{"compound": "P4N4F8", "space_group": "P21/c", "lab value": "density 2.22 g/cm³ (monoclinic, high-temperature form, X-ray)", "method": "r²SCAN+rVV10", "density [g/cm³]": 2.58, "ΔE vs. competing phases [meV per atom]": -79, "cohesive energy (E_coh) [eV/atom]": 4.49}
{"compound": "hexagonal CrRu", "space_group": "P63/mmc, #194", "method": "r²SCAN", "density [g/cm³]": 10.12, "ΔE vs. competing phases [meV per atom]": 205, "cohesive energy (E_coh) [eV/atom]": 4.69, "electronic DOS g(EF) [per eV per atom]": 0.64}
{"compound": "Zr4TaN4", "space_group": "I4/m", "method": "r²SCAN", "density [g/cm³]": 8.58, "ΔE vs. competing phases [meV per atom]": 73, "cohesive energy (E_coh) [eV/atom]": 7.21, "electronic DOS g(EF) [per eV per atom]": 0.28}
{"compound": "triclinic Ag2Mo2O7", "space_group": "P-1, #2", "method": "r²SCAN+U", "density [g/cm³]": 5.89, "ΔE vs. competing phases [meV per atom]": 0}
{"compound": "orthorhombic In7Te", "space_group": "Cmmm, #65", "method": "vdW-DF-cx", "density [g/cm³]": 6.88, "ΔE vs. competing phases [meV per atom]": 69, "electronic DOS g(EF) [per eV per atom]": 0.47}
{"compound": "monoclinic Cu2ZnSiSe2S2", "space_group": "C2, #5", "method": "r²SCAN", "density [g/cm³]": 4.73, "ΔE vs. competing phases [meV per atom]": 10, "cohesive energy (E_coh) [eV/atom]": 3.69}
{"compound": "MgV2O2F6", "space_group": "P1", "method": "r²SCAN+U", "density [g/cm³]": 3.01, "ΔE vs. competing phases [meV per atom]": 63}
{"compound": "monoclinic Y4Ni2Zn3", "space_group": "P2/m, #10", "method": "r²SCAN", "density [g/cm³]": 6.01, "ΔE vs. competing phases [meV per atom]": 28, "cohesive energy (E_coh) [eV/atom]": 3.74, "electronic DOS g(EF) [per eV per atom]": 0.63}
{"compound": "TbCu(SO4)(OH)3", "space_group": "Pnma", "method": "r²SCAN+U", "density [g/cm³]": 4.46, "ΔE vs. competing phases [meV per atom]": -2}
{"compound": "rhombohedral Sc3N2", "space_group": "R-3m, #166", "method": "r²SCAN", "density [g/cm³]": 3.80, "cohesive energy (E_coh) [eV/atom]": 6.07, "electronic DOS g(EF) [per eV per atom]": 0.514}
{"compound": "orthorhombic Mn5GeSi2", "space_group": "Amm2, #38", "method": "r²SCAN", "density [g/cm³]": 6.41, "ΔE vs. competing phases [meV per atom]": 9, "cohesive energy (E_coh) [eV/atom]": 3.98, "electronic DOS g(EF) [per eV per atom]": 0.33}
{"compound": "tetragonal MgBeSi2Sb4", "space_group": "I-4, #82", "method": "r²SCAN", "density [g/cm³]": 4.38, "ΔE vs. competing phases [meV per atom]": 104, "cohesive energy (E_coh) [eV/atom]": 3.14}
{"compound": "monoclinic BaPtI6", "space_group": "C2/c, #15", "method": "r²SCAN", "density [g/cm³]": 5.57, "ΔE vs. competing phases [meV per atom]": -10, "cohesive energy (E_coh) [eV/atom]": 2.81}
{"compound": "hexagonal CaAgSb", "space_group": "P63/mmc, #194", "method": "r²SCAN+rVV10", "density [g/cm³]": 5.91, "cohesive energy (E_coh) [eV/atom]": 3.51, "electronic DOS g(EF) [per eV per atom]": 0.021}
{"compound": "orthorhombic NbNiB2", "space_group": "Pnma, #62", "method": "r²SCAN", "density [g/cm³]": 7.52, "ΔE vs. competing phases [meV per atom]": -34, "cohesive energy (E_coh) [eV/atom]": 6.52, "electronic DOS g(EF) [per eV per atom]": 0.23}
{"compound": "monoclinic Sr2CuNiN2", "space_group": "P21/c, #14", "method": "r²SCAN", "density [g/cm³]": 5.13, "ΔE vs. competing phases [meV per atom]": 30, "cohesive energy (E_coh) [eV/atom]": 4.19, "electronic DOS g(EF) [per eV per atom]": 0.30}
{"compound": "tetragonal Ni2PtAl3", "space_group": "P4/mmm, #123", "method": "r²SCAN", "density [g/cm³]": 8.62, "ΔE vs. competing phases [meV per atom]": 48, "cohesive energy (E_coh) [eV/atom]": 5.07, "electronic DOS g(EF) [per eV per atom]": 0.36}
{"compound": "tetragonal NiZnAl4", "space_group": "I4/mcm, #140", "method": "r²SCAN", "density [g/cm³]": 4.27, "ΔE vs. competing phases [meV per atom]": 30, "cohesive energy (E_coh) [eV/atom]": 3.66, "electronic DOS g(EF) [per eV per atom]": 0.30}
{"compound": "rhombohedral NaLi2Cu3As2", "space_group": "R-3m, #166", "method": "r²SCAN", "density [g/cm³]": 4.59, "ΔE vs. competing phases [meV per atom]": 21, "cohesive energy (E_coh) [eV/atom]": 3.12}
{"compound": "rhombohedral Ir3Te8", "space_group": "R-3, #148", "method": "r²SCAN+rVV10", "density [g/cm³]": 9.85, "ΔE vs. competing phases [meV per atom]": 1, "cohesive energy (E_coh) [eV/atom]": 4.19, "electronic DOS g(EF) [per eV per atom]": 0.31}
{"compound": "hexagonal BaNiH3", "space_group": "P63/mmc, #194", "method": "r²SCAN", "density [g/cm³]": 5.26, "ΔE vs. competing phases [meV per atom]": 46, "cohesive energy (E_coh) [eV/atom]": 3.16, "electronic DOS g(EF) [per eV per atom]": 0.30}
{"compound": "orthorhombic MgNi2Si2", "space_group": "Cmcm, #63", "method": "r²SCAN", "density [g/cm³]": 4.71, "ΔE vs. competing phases [meV per atom]": 46, "cohesive energy (E_coh) [eV/atom]": 4.47, "electronic DOS g(EF) [per eV per atom]": 0.33}
{"compound": "tetragonal Mg2FeIr5B2", "space_group": "P4/mbm, #127", "method": "r²SCAN", "density [g/cm³]": 14.09, "ΔE vs. competing phases [meV per atom]": -53, "cohesive energy (E_coh) [eV/atom]": 6.09, "electronic DOS g(EF) [per eV per atom]": 0.27}
{"compound": "trigonal U2N2Se", "space_group": "P-3m1, #164", "method": "r²SCAN", "density [g/cm³]": 10.81, "ΔE vs. competing phases [meV per atom]": -134, "cohesive energy (E_coh) [eV/atom]": 6.42, "electronic DOS g(EF) [per eV per atom]": 0.78}
{"compound": "Mg2Ge3O8", "space_group": "P63mc", "method": "r²SCAN", "density [g/cm³]": 4.91, "ΔE vs. competing phases [meV per atom]": 55, "cohesive energy (E_coh) [eV/atom]": 5.08}
{"compound": "hexagonal Zr5CuSn3", "space_group": "P63/mcm, #193", "method": "r²SCAN", "density [g/cm³]": 7.64, "ΔE vs. competing phases [meV per atom]": -16, "cohesive energy (E_coh) [eV/atom]": 5.25, "electronic DOS g(EF) [per eV per atom]": 0.75}
{"compound": "orthorhombic Ca2Pt2Ge", "space_group": "Fdd2, #43", "method": "r²SCAN", "density [g/cm³]": 8.45, "ΔE vs. competing phases [meV per atom]": 10, "cohesive energy (E_coh) [eV/atom]": 4.90, "electronic DOS g(EF) [per eV per atom]": 0.35}
{"compound": "o-TbMnO3", "method": "r²SCAN+U", "density [g/cm³]": 7.60, "ΔE vs. competing phases [meV per atom]": -37}
{"compound": "hexagonal YPtAs", "space_group": "P63/mmc, #194", "method": "r²SCAN", "density [g/cm³]": 9.84, "ΔE vs. competing phases [meV per atom]": -31, "cohesive energy (E_coh) [eV/atom]": 5.60, "electronic DOS g(EF) [per eV per atom]": 0.23}
{"compound": "tetragonal Li2MgSiSe4", "space_group": "I-4, #82", "method": "r²SCAN", "density [g/cm³]": 3.34, "ΔE vs. competing phases [meV per atom]": 1, "cohesive energy (E_coh) [eV/atom]": 3.59}
{"compound": "theta-Al2O3", "lab value": "density 3.56 g/cm³ (θ, monoclinic); Al2O3 (phase not stated): cohesive energy 734.05 kcal/mol (enthalpy of atomisation at 298.15 K)", "method": "r²SCAN", "density [g/cm³]": 3.62, "ΔE vs. competing phases [meV per atom]": 21, "cohesive energy (E_coh) [eV/atom]": 6.43}
{"compound": "m-LaNbO4", "lab value": "density 5.906 g/cm³ (monoclinic, powder, X-ray density, XRD unit cell)", "method": "r²SCAN", "density [g/cm³]": 5.85, "ΔE vs. competing phases [meV per atom]": -84, "cohesive energy (E_coh) [eV/atom]": 7.05}